Simulation summary

[r²SCAN + spin-orbit coupling] L12 ZrIr3 (space group Pm-3m) (remark: not checked against measurements): product ρλ of resistivity and mean free path (constant mean free path) = 8.83 ×10⁻¹⁶ Ω m²
[CCSD(T)//ωB97X-D3(BJ)] the gas-phase ion-pair formation e⁻ + SbH2Ph → SbHPh⁺ + H⁻ + e⁻ (remark: not checked against measurements): thermochemical threshold energy at 0 K = 9.41 eV
[hybrid DFT (HSE06)] monoclinic HfO2 (space group P21/c), Al on Hf's site, charge +1: distance from Al to O (the nearest O) = 1.79 Å, distance from Al to O (the 2nd nearest O) = 1.85 Å, distance from Al to O (the 3rd nearest O) = 1.88 Å, distance from Al to O (the 4th nearest O) = 1.91 Å, distance from Al to O (the 5th nearest O) = 1.98 Å, distance from Al to O (the 6th nearest O) = 2.45 Å
[transition-state theory on r²SCAN+rVV10] porous OSG (SiCOH) with CH3/Si = 2/3 (Si₂₇C₁₈O₄₅H₅₄ cell), one Ne atom, closest guest–host pair Ne···H at 2.74 Å, in one cell's bottleneck centred 2.72 Å from the nearest atom of the glass without the guest (remark: not checked against measurements; the glass is a bond-switching model; may be far too high, as there is hardly a barrier; the top is approximate, as no saddle converged; uncertain by an order of magnitude or more; a real film may be far more permeable): log10 of the permeability in mol/(m s Pa) (that cell's, dilute gas, 25 °C) = -11.6, log10 of the permeability in mol/(m s Pa) (that cell's, dilute gas, 200 °C) = -11.7, log10 of the permeability in mol/(m s Pa) (that cell's, dilute gas, 400 °C) = -11.8
[DFT (r2SCAN)] alpha-alumina (space group R3̄c, No. 167), Coᵢ defect, spin state with total moment 2 μB for defect charge +1 and 1 μB for defect charge 0 (remark: one charge is never the lowest (negative U); from an extrapolated curve; such values missed their lab check): relaxation energy (charge 0, from the geometry of charge +1) = 2.40 eV, Huang Rhys factor (charge 0, from the geometry of charge +1) = 70
[r²SCAN+rVV10] wurtzite AlN with Si on 6.25% of the cation sites and compensating vacancies on 2.08% of the cation sites, (0001) film at 0% biaxial strain, one quasi-random Al44Si3N48 cell, single domain (remark: not checked against measurements): elastic constant C11 = 397 GPa, elastic constant C12 = 136 GPa, elastic constant C13 = 104 GPa, elastic constant C33 = 374 GPa, elastic constant C44 = 119 GPa
[scalar-relativistic PBE0] an isolated pair of neutral Nb and Ba atoms, lowest electronic state found, classical scattering by the repulsive part of the potential, by centre-of-mass energy (remark: not checked against measurements): momentum-transfer cross section (at 100 eV) = 5.62 Å², momentum-transfer cross section (at 300 eV) = 3.58 Å², momentum-transfer cross section (at 1000 eV) = 1.95 Å², momentum-transfer cross section (at 3000 eV) = 1.05 Å²
[harmonic transition-state theory on r²SCAN+rVV10//rev-vdW-DF2] surface reaction CH₃CCHCCH_ads → CH₂CCHCCH_ads + H_ads on CoAl(110), Al/Co termination (remark: the same calculation in rev-vdW-DF2 missed its lab check on barriers; the slab's lower magnetic state isn't used): log10 of the forward rate constant in s⁻¹ (200 °C) = 5.7, log10 of the forward rate constant in s⁻¹ (300 °C) = 6.9, log10 of the forward rate constant in s⁻¹ (400 °C) = 7.7, log10 of the backward rate constant in s⁻¹ (300 °C, per site at unit coverages) = 2.1
[LAK on r²SCAN geometries] amorphous In-Zn oxide (In:Zn = 1:3), In atom (neighbours O at 2.04, 2.11, 2.13, 2.14 and 2.44 Å; nearest metal Zn at 3.06 Å; 2.52 Å from the defect) at an O vacancy (charge +1; the missing O was bonded to 2 In and 2 Zn; nearest metals In at 2.0 Å, Zn at 2.4 Å, In at 2.5 Å, Zn at 2.7 Å and Zn at 2.8 Å) (remark: not checked against measurements; a learned potential made the glass; it may ionize in a larger cell; the isotropic part lacks core polarization; this form is never the stable one in HSE06): isotropic ¹¹⁵In hyperfine coupling = 138 MHz, principal ¹¹⁵In hyperfine value (smallest in size) = 131 MHz, principal ¹¹⁵In hyperfine value (middle in size) = 132 MHz, principal ¹¹⁵In hyperfine value (largest in size) = 150 MHz
[transition-state theory on RPBE//r²SCAN+rVV10] clean ruthenium (0001) surface, reaction Me* + H* → CH4 (ligand's removal by adsorbed hydrogen; following CH4 → Me* + H*), periodic surface cell, 1.01 nm² (remark: not checked against measurements): log10 of the rate constant of crossing the barrier in s⁻¹ (100 °C) = 1.9, log10 of the rate constant of crossing the barrier in s⁻¹ (200 °C) = 4.6, log10 of the rate constant of crossing the barrier in s⁻¹ (300 °C) = 6.4, log10 of the rate constant of crossing the barrier in s⁻¹ (400 °C) = 7.6
[hybrid DFT (HSE06)] Si2N2O (space group Cmc21), O on N's site next to a vacancy of N, charge +1, spin 1/2, about C1 symmetry, nucleus: Si with 1 O at 1.62 Å and 3 N at 1.71 to 1.73 Å, 3.0 Å from the atom with the most spin (remark: this charge is never the stable one): net spin on the atom (in its Voronoi cell) = 0.007 electrons, net s spin on the atom (in its PAW sphere) = 0.002 electrons, net p spin on the atom (in its PAW sphere) = 0.004 electrons, net d spin on the atom (in its PAW sphere) = 0.001 electrons
[r²SCAN+rVV10//rev-vdW-DF2] CHCHCC* dissociation into C₂H₂* and C2* on Mo(111) (remark: the same calculation in rev-vdW-DF2 missed its lab check): activation barrier from the adsorbed reactant = 0.56 eV
[PBEsol + Landauer transport] aluminum substituted for silicon at the (110) twin boundary in MnP-structured NiSi, with 2.94 solute atoms per square nanometre (remark: the same calculation in r2SCAN missed its lab check on pure metals' clean boundaries; may not be converged): specific resistance added to the clean boundary's = 0.070 fΩ m², specific resistance = 1.22 fΩ m², mean electron reflection probability = 42.9 %, Landauer conductance per area = 0.3517 ×10¹⁵ S/m²
[PBEsol on r²SCAN geometries] aluminum nitride (space group F4̄3m, No. 216), shear displacement of 1/2[11̄0] across the (111) slip plane, shuffle-type slip plane (remark: not checked against measurements): unstable stacking fault energy (relaxed only along the normal) = 2403 mJ/m²
[HSE06 on r²SCAN geometries] Ga₂O₃ in the amorphous phase, O atom (bonded to 3 Ga; 2.99 Å from the defect) at interstitial H (charge +1; as a hydroxyl; nearest metals Ga at 2.4 Å, Ga at 2.5 Å, Ga at 2.8 Å, Ga at 3.3 Å and Ga at 3.3 Å) (remark: such values missed their lab check; a learned potential made the glass; includes a lasting rearrangement of the glass): quadrupole coupling C_Q of ¹⁷O = 6.11 MHz
[PBEsol ΔSCF on HSE06 geometries] amorphous Al2O3 on amorphous Si3N4, mean line of the regular Si atoms inside the amorphous Si3N4 in a stack (remark: one small model of the interface): core-level Si 2p binding energy (from the valence band maximum of amorphous Si3N4, calibrated to one measured line) = 101.04 eV